[r2SCAN+rVV10] yttrium scandium selenide (YScSe₃) (R3): rms displacement along one axis at 0 K (Y) = 0.041 Å, rms displacement along one axis at 0 K (Sc) = 0.048 Å, rms displacement along one axis at 0 K (Se) = 0.043 Å
[r2SCAN and r2SCAN+rVV10] InGa3As4 (P-43m): highest polar longitudinal frequency = 276 cm-1
[DFT (r2SCAN)] half-Heusler HfIrSb (F-43m), at 300 K: frequency below which heat is carried in 100 nm grains (50%) = 98 cm-1, frequency below which heat is carried in 100 nm grains (90%) = 151 cm-1
[r2SCAN+U] CePO₄ (P6₂22), absolute temperature 600 K: cubic forces at classical thermal displacements percent of harmonic = 19, four phonon percent of heat carrying phonons scattering = 19, tunnelling percent of conductivity = 19